ScCuSe2, (110) film, about 11 Å thick (on the ordered crystal's own axes)
functional: DFT-LDA
ionization potential (IP): 5.36 eV

KLiZnTe2 [I-4m2], (100) surface, 13.0 Å film
functional: HSEsol
ionization potential (IP): 4.82 eV

TiGeN₂O [#9], (010) surface plane, film thickness 12.0 Å
functional: HSE06 hybrid DFT
ionization potential (IP): 6.02 eV

Cs3Cl2Br [P-3m1], (10-10) surface, 8.6 Å film
functional: PBEsol+D3(BJ)
ionization potential (IP): 5.11 eV

LaY₃S₆ [#11], (010) surface plane, film thickness 7.9 Å
functional: DFT-LDA
ionization potential (IP): 5.81 eV

ordered In₀.₅GaAl₀.₅O₃ [#15], (110) surface plane, film thickness 13.0 Å
functional: DFT (PBEsol)
ionization potential (IP): 6.76 eV

CsBeBr₃ [#36], (010) surface plane, film thickness 7.1 Å
functional: DFT (PBEsol)
ionization potential (IP): 6.32 eV

NaGeP [#186], (112̄0) surface plane, film thickness 7.2 Å
functional: r2SCAN meta-GGA
ionization potential (IP): 3.73 eV

BeCN₂ [#122], (110) surface plane, film thickness 13.6 Å
functional: DFT (PBEsol)
ionization potential (IP): 6.60 eV

CaMgS₂ [#63], (001) surface plane, film thickness 10.9 Å
functional: rSCAN
ionization potential (IP): 5.47 eV

Na₂CN₂ [#12], (010) surface plane, film thickness 9.9 Å
functional: HISS
ionization potential (IP): 5.46 eV

K₂TiBr₄I₂ [#12], (001) surface plane, film thickness 18.7 Å
functional: HSE12
ionization potential (IP): 6.90 eV

SrAu₂SiSe₄ [#23], (010) surface plane, film thickness 19.3 Å
functional: r2SCAN meta-GGA
ionization potential (IP): 5.38 eV

CsNa2F3 [Immm], (010) surface, 9.1 Å film
functional: r2SCAN meta-GGA
ionization potential (IP): 6.44 eV

SrTeO₄ [#15], (001) surface plane, film thickness 4.1 Å
functional: r2SCAN meta-GGA
ionization potential (IP): 6.09 eV

La₂O₃ [#167], (0001) surface plane, film thickness 7.7 Å
functional: MGGAC
ionization potential (IP): 3.55 eV